Formula	Theory	Remark	Log10 of the apparent D in m²/s
hydrogen dissolved in Rh alloyed with 25 ppm Ir at 150 °C under −1 GPa	PBE with harmonic transition-state theory and trapping	positive pressure is hydrostatic tension	-12.18